First-principles data

SiH₄ on clean Mo(110), undissociated, 0.89 molecules/nm² | r²SCAN+rVV10 (remark: partly dissociated, with a bond stretched by over 18%; at best metastable, as a reacted form is lower in r2SCAN+rVV10) | shortest Si-Mo bond length between adsorbate and surface: 2.51 angstrom | shortest H-Mo bond length between adsorbate and surface: 1.81 angstrom | largest change in Si-H bond length on adsorption: 0.268 angstrom